Simulation summary

We ran r2SCAN+rVV10 on Sb2Se3TeY6 [C2/m] and found that its modulus of rigidity (G) is 43.2 GPa, its Young's modulus of elasticity is 109 GPa, its Poisson coefficient is 0.26, its crystallographic density Dx is 5.98 g/cm³, its bulk modulus under hydrostatic loading is 75.0 GPa and its universal anisotropy factor AU is 1.6.